compound	symmetry	method	remark	ΔHf [eV/atom]
rhombohedral Hg6BeTe7	R3	HSE	-	-0.29
MoPdTe4	P21/c	r²SCAN	-	-0.18
tetragonal CoB	I41/amd	DFT-LDA	doubtful: it includes the strain energy of another functional's geometry	-0.47
Sr2In2S5	Ima2	r²SCAN+rVV10	doubtful: it includes the strain energy of another functional's geometry	-1.54
hexagonal Hf4Si2GeZn	P-6m2	PBEsol+SOC	-	-0.37
monoclinic Ta2Sr2O7	C2/m	r²SCAN	-	-3.25
orthorhombic BiAuCs2	Cmcm	MS2	doubtful: it includes the strain energy of another functional's geometry	-0.41
CsIBr6	C2/m	HSE	doubtful: it relaxed to a cell whose proportions differ from the given one's by over 8%	-0.59
orthorhombic Cd7MgSeTe7	Pmm2	r²SCAN	-	-0.65
rhombohedral Cu3Ni3Ti2	R32	SCAN+rVV10	doubtful: it includes the strain energy of another functional's geometry	-0.29
monoclinic Ag5Pt	C2/m	SevenNet-0 (machine-learned potential)	-	0.01
orthorhombic MoInN2	Pmm2	PET-MAD-S 1.6 (machine-learned potential)	doubtful: it relaxed to a cell whose proportions differ from the given one's by over 8%	0.07